Simulation summary

HSE06-D3(BJ)//r²SCAN+rVV10 run on (110) face of germanium capped with hydrogen atoms, reaction Si2Cl6(g) + H* → SiCl3* + SiHCl3(g) (exchange with a surface group; the two bonds swap partners) at a surface Ge atom, slab model with a 1.36 nm² lateral cell (remark: not checked against measurements) finished: adsorption energy before reaction (negative if bound) = -0.52 eV, E_rxn (separated products vs. separated reactants) = -0.53 eV, reaction energy ΔE, separated reactants → adsorbed products (before desorption) = -0.99 eV, desorption energy E_des (gaseous product) = 0.46 eV
r²SCAN+rVV10 run on α-cristobalite SiO2(101) at a hydroxyl coverage of 4.9 nm⁻² (one OH per silanol Si), reaction O-H* + SiMe2Cl2 → O-SiMe2Cl* + HCl (first ligand exchange), simulation box cross-sectional area: 1.63 nm2 (remark: not checked against measurements) finished: reactant adsorption energy (negative if bound) = -0.54 eV, energy of reaction ΔE_r (reactants and products both separated) = -0.35 eV, energy of reaction ΔE_r at the most favourable site studied (reactants and products both separated) = -0.50 eV, ΔE (separated reactants → adsorbed products, before desorption) = -0.59 eV, desorption energy of the gaseous byproduct = 0.24 eV
RPBE//r²SCAN+rVV10 run on H/Si(110) at a coverage of one H on every top-layer Si atom, etch step (*Si)(*SiH)Si(OH)2 + H2O(g) → (*Si)Si(OH)3 + *SiH2 (H2O breaking the Si-Si chain bond; once the site has reacted with 1 H2O), simulation box with 1.25 nm² in-plane area (remark: not checked against measurements) finished: reactant adsorption energy (negative if bound) = -0.20 eV, product energy relative to the separated reactants = 0.44 eV
HSE06-D3(BJ)//r²SCAN+rVV10 with a CCSD(T) cluster correction run on (0001) surface of β-Si3N4 terminated by NH2 (6.0 nm⁻²) and NH (6.0 nm⁻²), etch step (*N)2(*NH)SiF + HF(g) → (*N)2SiF2···*NH2 (HF adding across the Si-N back bond (to *NH); biaxially strained by +2%), simulation box with 1.56 nm² in-plane area (remark: not checked against measurements) finished: reactant adsorption energy (negative if bound) = -0.72 eV